PBEsol on HSE06 geometries gives Lu on Hf's site next to Ti on Hf's site in monoclinic HfO2 [P21/c] (charge 0, spin 1/2, about C1 symmetry, nucleus: O with 3 Hf at 2.04 to 2.15 Å, 2.74 Å from the atom with the most spin) a ¹⁷O Fermi contact term of -5.00 MHz, an anisotropic ¹⁷O hyperfine coupling constant b (A∥ = a + 2b) of -9.36 MHz, a ¹⁷O C_Q of 0.91 MHz and a Voronoi atomic spin population ρ of 0.059 electrons.